Calculated properties

hexagonal-diamond Ge in P63/mmc, +3% uniaxial strain along [11-20], other dimensions held; rev-vdW-DF2; lowest zone-centre optic mode frequency (negative when imaginary) 47.51 cm^-1
Hg1 Sr3 in Fm-3m, No. 225; PW91; lowest zone-centre optic mode frequency (negative when imaginary) 38.58 cm^-1